{"compound": "C15 SrIr2 (111) surface", "system": "Ir termination above Sr", "method": "r2SCAN", "electron work function [eV]": 3.18}
{"compound": "KAuO2 (potassium aurate)", "space_group": "Pmmm", "system": "(010) surface, half a plane of K termination above AuO2", "method": "r2SCAN", "surface energy [J/m²]": 0.29}
{"compound": "Sc4AsTe3 (010) surface", "space_group": "Cmmm", "system": "Sc termination above 2 Te", "method": "r2SCAN", "electron work function [eV]": 3.25}
{"compound": "Hg3ZnS4", "space_group": "P-43m", "system": "(110) surface, ending in HgZnS2 over S, from the bulk band edges", "method": "HSE06", "IP [eV]": 6.23}
{"compound": "Heusler Ru2NbAl (110) surface", "system": "Ru2NbAl termination above Ru2NbAl", "method": "r2SCAN", "surface energy [J/m²]": 2.79}
{"compound": "ScAlN2", "space_group": "Pmc21", "system": "neutral Al vacancy, Al-rich", "method": "r2SCAN", "unrelaxed E_form [eV]": 10.24, "change in net magnetisation [μ_B]": 1}
{"compound": "Hf2Pt2InSb (101) surface", "space_group": "I-42d", "system": "half a plane of Pt termination above HfSb, from the bulk band edges", "method": "r2SCAN", "IP [eV]": 4.38}
{"compound": "rutile tin dioxide", "space_group": "P42/mnm", "system": "Mg on the Sn site, at the allowed chemical potentials that minimize its formation energy", "method": "r2SCAN with HSE06 band edges", "defect formation energy at mid-gap [eV]": 3.32}
{"compound": "BaAs2", "space_group": "Pc", "system": "Ba vacancy, 2a site at x = 0.55, y = 0.42, z = 0.2, growth conditions giving the lowest defect formation energy", "method": "r2SCAN+rVV10 with HSE06 band edges", "remark": "further charges may be stable", "defect formation energy at mid-gap [eV]": 1.16}
{"compound": "luzonite-type In3GaAs4 (210) surface", "space_group": "P-43m", "system": "half a plane of InGa termination above As", "method": "r2SCAN+rVV10", "surface energy [J/m²]": 1.01}
{"compound": "Mg2Au3Al (110) surface", "space_group": "Cmmm", "system": "half a plane of Au termination above Mg, Au and Al", "method": "r2SCAN", "electron work function [eV]": 4.02}
{"compound": "wurtzite aluminum nitride", "system": "defect pair of Ca on the Al site and an Al vacancy", "method": "HSE06", "remark": "Ca_Al–v_Al can rearrange into a lower defect; v_Al can rearrange into a lower defect", "binding energy Eb for EF at midgap (positive means attraction) [eV]": -0.34}
{"compound": "Cs2TlBr5 (001) surface", "space_group": "Pnma", "system": "CsBr3 termination above Tl", "method": "r2SCAN+rVV10", "mean of the two principal surface stresses (tension positive) [N/m]": 0.0}
{"compound": "K2SnCl4·H2O (011) surface", "space_group": "Pnma", "system": "K termination above ClH", "method": "r2SCAN", "mean of the two principal surface stresses (tension positive) [N/m]": 0.1}
{"compound": "Ba5SnTe6", "space_group": "C2/m", "system": "Te interstitial", "method": "r2SCAN+rVV10 with HSE06 band edges", "remark": "further charges may be stable", "ZPL of the conduction-band-to-defect transition (initial charge state +1) [eV]": 1.68, "reorganization energy for electron capture by the q = +1 defect [eV]": 0.52, "mean phonon energy ħω for electron capture at q = +1 [meV]": 12, "classical barrier for nonradiative electron capture in the +1 charge state [eV]": 0.65, "vertical emission energy for radiative electron capture by the +1 state [eV]": 1.16, "PL band width W(300 K) for electron capture by the +1 state [eV]": 0.39}
{"compound": "pyrochlore Lu2V2O7", "space_group": "Fd-3m", "system": "Lu and V on each other's sites, charge: 0", "method": "r2SCAN+U", "ΔE for site exchange of a nearby atom pair [eV]": 1.91}